First-principles data

bilayer of α-In2Se3-type Ga2Te3 (fourfold side down) on α-In2Se3-type Ga2Te3 (fourfold side up) midway between AcBbA BaAcB and AcBbA CbBaC stacking, site order: bottom to top, uppercase = anion; rev-vdW-DF2 (remark: not checked against measurements; rough, as the gap is nearly or fully closed; a layer's own planes slip at some shifts, so it may keep its form only by symmetry; sensitive to the choice of valence shells); energy relative to AcBbA BaAcB stacking: 16.99 meV per unit cell; interlayer spacing between the facing atomic planes: 3.548 Å
a bilayer of α-In2Se3-type Al2Se3 (fourfold side down) on α-In2Se3-type Al2Se3 (fourfold side up) in AcBbA CbBaC stacking, sites lettered from the bottom, anions in capitals; rev-vdW-DF2 (remark: not checked against measurements; sensitive to the choice of valence shells); energy relative to AcBbA BaAcB stacking: -4.03 meV per unit cell; interlayer spacing between the facing atomic planes: 3.262 Å